Computed values

formula  space group  system  theory  average DOS within approximately ±0.2 eV of the Fermi level [states/eV per atom]  spin polarization near EF [%]  maximum local spin moment [μ_B]
Cr2CN  P-3m1  (0001) surface, 8.1 Å film  r²SCAN  0.647  57.57  2.267
IrCo2Ag  Pmmm  (110) surface, 4.3 Å film  PBEsol  1.130  -49.81  1.941